First-principles data

| formula | symmetry | case | functional | result |
|---|---|---|---|---|
| Sc3SiCP2N | Pm | - | DFT-r2SCAN | calculated E_gap 0.00 eV |
| Sn2In2Au5 | P-3m1 | at a pressure of 0.5 GPa | DFT-PBEsol | lattice parameter a 4.314 Å; crystal density 12.66 g/cm3; mean nearest-neighbour (NN) spacing 2.803 Å; d_min(Au–first shell) 2.747 Å; first-shell Au bond distance (max.) 2.869 Å; volumetric strain -0.900 % |